Calculated properties

gaseous GaH2(NH3), name: amminedihydridogallium by CCSD(T)//ωB97X-D3(BJ) (remark: not checked against measurements) => vertical ionisation energy (VIE) 6.57 eV, adiabatic ionization energy 5.58 eV, AEA (anion consists of loosely bound fragments) 0.74 eV, VDE of the anionic complex of weakly interacting fragments 1.79 eV
gaseous Ti(NMe2)(OH)3, name: (dimethylamido)trihydroxotitanium by ωB97M-V//ωB97X-D3(BJ) (remark: not checked against measurements) => vertical ionisation energy (VIE) 8.38 eV, adiabatic ionization energy 7.49 eV, EA_ad 0.52 eV, vertical detachment energy of the anion 1.25 eV
gaseous AsH2(NEtMe), name: (ethylmethylamino)arsine by PBE0-D3(BJ)//ωB97X-D3(BJ) (remark: not checked against measurements) => vertical ionisation energy (VIE) 8.18 eV
gaseous Zn(NEt2)2, name: bis(diethylamido)zinc by r²SCAN-D4//ωB97X-D3(BJ) (remark: not checked against measurements) => vertical ionisation energy (VIE) 6.79 eV, adiabatic ionization energy 6.63 eV
gaseous GeMe3(acac), name: (acetylacetonato)trimethylgermane by B2GP-PLYP-D3(BJ)//ωB97X-D3(BJ) (remark: not checked against measurements) => vertical ionisation energy (VIE) 8.52 eV, AIE (cation is a loosely bound fragment complex) 7.43 eV
gaseous BH2(NH2), name: aminoborane by CCSD(T)//ωB97X-D3(BJ) => vertical ionisation energy (VIE) 11.37 eV
gaseous GaMe3(SMe2), name: (dimethyl sulfide)trimethylgallium by r²SCAN-D4//ωB97X-D3(BJ) (remark: not checked against measurements) => vertical ionisation energy (VIE) 8.42 eV, adiabatic ionization energy 7.51 eV, AEA (anion consists of loosely bound fragments) 0.29 eV
gaseous InCl2(NMe3), name: dichloro(trimethylamine)indium by r²SCAN-D4//ωB97X-D3(BJ) (remark: not checked against measurements) => vertical ionisation energy (VIE) 7.72 eV, adiabatic ionization energy 6.80 eV, vertical electron affinity 1.66 eV, EA_ad 2.51 eV, vertical detachment energy of the anion 3.15 eV
gaseous FeCl2(CO), name: carbonyldichloroiron by B2GP-PLYP-D3(BJ)//ωB97X-D3(BJ) (remark: not checked against measurements) => vertical ionisation energy (VIE) 9.75 eV, adiabatic ionization energy 9.53 eV
gaseous InCl(OiPr), name: chloro(isopropoxo)indium by PBE0-D3(BJ)//ωB97X-D3(BJ) (remark: not checked against measurements) => vertical ionisation energy (VIE) 8.33 eV, vertical electron affinity 2.16 eV, EA_ad 2.85 eV, vertical detachment energy of the anion 3.29 eV
gaseous GeH2(CO), name: carbonyldihydridogermanium by r²SCAN-D4//ωB97X-D3(BJ) (remark: not checked against measurements) => vertical ionisation energy (VIE) 9.12 eV, adiabatic ionization energy 8.58 eV, EA_ad 0.75 eV, vertical detachment energy of the anion 1.40 eV
gaseous RhCp(CO)(PMe3), name: carbonyl(cyclopentadienyl)(trimethylphosphine)rhodium by PBE0-D3(BJ)//ωB97X-D3(BJ) (remark: not checked against measurements) => vertical ionisation energy (VIE) 6.58 eV, adiabatic ionization energy 6.26 eV
gaseous GaMe2(SiCl3), name: dimethyl(trichlorosilyl)gallium by ωB97M-V//ωB97X-D3(BJ) (remark: not checked against measurements) => vertical ionisation energy (VIE) 9.36 eV, adiabatic ionization energy 8.51 eV, vertical electron affinity 0.42 eV, EA_ad 1.05 eV, vertical detachment energy of the anion 1.87 eV
gaseous Ta(NMe2)4, name: tetrakis(dimethylamido)tantalum by PBE0-D3(BJ)//ωB97X-D3(BJ) (remark: not checked against measurements) => vertical ionisation energy (VIE) 5.04 eV, adiabatic ionization energy 4.30 eV
gaseous SnMe2I, name: iododimethyltin by r²SCAN-D4//ωB97X-D3(BJ) (remark: not checked against measurements) => vertical ionisation energy (VIE) 7.58 eV, adiabatic ionization energy 6.87 eV, EA_ad 2.35 eV
gaseous NbBr5, name: niobium pentabromide by B2GP-PLYP-D3(BJ)//ωB97X-D3(BJ) (remark: not checked against measurements) => vertical ionisation energy (VIE) 9.94 eV, IE_ad (rearranged cation structure) 9.13 eV, vertical electron affinity 2.84 eV, EA_ad 3.13 eV, vertical detachment energy of the anion 3.18 eV
gaseous InHBr, name: bromohydridoindium by CCSD(T)//ωB97X-D3(BJ) (remark: not checked against measurements) => vertical ionisation energy (VIE) 8.19 eV, adiabatic ionization energy 7.26 eV, vertical electron affinity 1.79 eV, EA_ad 2.29 eV, vertical detachment energy of the anion 2.59 eV
gaseous LuOF, name: fluorooxolutetium by CCSD(T)//ωB97X-D3(BJ) (remark: not checked against measurements) => vertical ionisation energy (VIE) 9.08 eV, adiabatic ionization energy 8.50 eV, vertical electron affinity 1.41 eV, EA_ad 1.55 eV, vertical detachment energy of the anion 1.55 eV
gaseous GeCl2(NH2), name: amidodichlorogermanium by ωB97M-V//ωB97X-D3(BJ) (remark: not checked against measurements) => vertical ionisation energy (VIE) 8.80 eV, adiabatic ionization energy 7.67 eV, vertical electron affinity 2.09 eV, EA_ad 3.14 eV, vertical detachment energy of the anion 4.02 eV
gaseous BH2F, name: fluoroborane by ωB97M-V//ωB97X-D3(BJ) => vertical ionisation energy (VIE) 12.56 eV, adiabatic ionization energy 11.83 eV
gaseous MoO2S, name: dioxosulfidomolybdenum by PBE0-D3(BJ)//ωB97X-D3(BJ) (remark: not checked against measurements) => vertical ionisation energy (VIE) 9.80 eV, adiabatic ionization energy 9.49 eV, vertical electron affinity 3.16 eV, EA_ad 3.41 eV, vertical detachment energy of the anion 3.77 eV
gaseous MoSF3, name: trifluorosulfidomolybdenum by CCSD(T)//ωB97X-D3(BJ) (remark: not checked against measurements) => vertical ionisation energy (VIE) 8.76 eV, adiabatic ionization energy 8.47 eV, vertical electron affinity 1.93 eV, EA_ad 2.57 eV, vertical detachment energy of the anion 2.97 eV
gaseous BH3, name: borane by ωB97M-V//ωB97X-D3(BJ) => vertical ionisation energy (VIE) 13.18 eV, adiabatic ionization energy 11.87 eV
gaseous RuOCl2, name: dichlorooxoruthenium by B2GP-PLYP-D3(BJ)//ωB97X-D3(BJ) (remark: not checked against measurements; a ground state's spin is unsure; spin-contaminated) => vertical ionisation energy (VIE) 10.08 eV, adiabatic ionization energy 9.97 eV
gaseous FeH2(CO)2, name: dicarbonyldihydridoiron by PBE0-D3(BJ)//ωB97X-D3(BJ) (remark: not checked against measurements) => vertical ionisation energy (VIE) 9.00 eV, IE_ad (rearranged cation structure) 6.57 eV, vertical electron affinity 1.10 eV, EA_ad 1.60 eV, vertical detachment energy of the anion 2.30 eV
gaseous SnO(OH), name: hydroxooxotin by PBE0-D3(BJ)//ωB97X-D3(BJ) (remark: not checked against measurements) => vertical ionisation energy (VIE) 10.10 eV, IE_ad (rearranged cation structure) 8.79 eV, vertical electron affinity 2.33 eV, EA_ad 2.63 eV, vertical detachment energy of the anion 2.84 eV
gaseous CuCp(thf), name: (cyclopentadienyl)(tetrahydrofuran)copper by r²SCAN-D4//ωB97X-D3(BJ) (remark: not checked against measurements) => vertical ionisation energy (VIE) 6.69 eV
gaseous IrCp(CO)(PMe3), name: carbonyl(cyclopentadienyl)(trimethylphosphine)iridium by PBE0-D3(BJ)//ωB97X-D3(BJ) (remark: not checked against measurements) => vertical ionisation energy (VIE) 6.51 eV, adiabatic ionization energy 6.24 eV
gaseous In(acac), name: (acetylacetonato)indium by CCSD(T)//ωB97X-D3(BJ) (remark: not checked against measurements) => vertical ionisation energy (VIE) 8.51 eV, adiabatic ionization energy 7.89 eV
gaseous W(CO)(NO), name: carbonyl(nitrosyl)tungsten by PBE0-D3(BJ)//ωB97X-D3(BJ) (remark: not checked against measurements) => vertical ionisation energy (VIE) 7.52 eV, vertical electron affinity 1.70 eV, EA_ad 1.75 eV, vertical detachment energy of the anion 1.79 eV
gaseous In(dmp), name: (3-dimethylaminopropyl)indium by B2GP-PLYP-D3(BJ)//ωB97X-D3(BJ) (remark: not checked against measurements) => vertical ionisation energy (VIE) 6.46 eV, adiabatic ionization energy 6.26 eV
gaseous Sb(NH2), name: amidoantimony by ωB97M-V//ωB97X-D3(BJ) (remark: not checked against measurements; a ground state's spin is unsure) => vertical ionisation energy (VIE) 7.54 eV, adiabatic ionization energy 7.31 eV, vertical electron affinity 0.89 eV, EA_ad 0.96 eV